compound, symmetry, system, method, calculated band gap [eV]
Al1 Co3 Ti2, P4/mmm, -1.5% (001) biaxial strain, TM, 0.00
Fe1 Pd2 Rh1, P4/mmm, -, hybrid DFT (HSE06), 0.00